[GGA-PBEsol] MoHf5N6 (P-62m), (10-10) surface, 13.8 Å slab: surface energy = 2.76 J/m²
[HSE06+D3(BJ)] Sn3TaS8 (P-3m1), As on the S site (site 4 of 4), substitution level 1/24: density of states within about 0.4 eV of the Fermi level = 0.214 states/eV per atom